Calculated properties

formula & symmetry & method & result \\
\hline
Sc3Zr6Ga2Ge6Te & Pmmn & r²SCAN+rVV10 & bulk modulus 99 GPa \\
CsTaN2 & I-42d & r²SCAN+rVV10 & density 6.79 g/cm^3; decomposition energy (negative if stable) -255 meV per atom; cohesive energy 5.85 eV per atom \\
Ce4Bi2O & I4/mmm & r²SCAN+rVV10 & density 8.29 g/cm^3; decomposition energy (negative if stable) 61 meV per atom; cohesive energy 5.12 eV per atom; Fermi-level density of states 0.88 per eV per atom \\
Bi$_{14}$PdBr$_{16}$ (bismuth palladium bromide) & P$\bar{1}$ & r²SCAN+rVV10 & magnetization M 0.00 μB per atom \\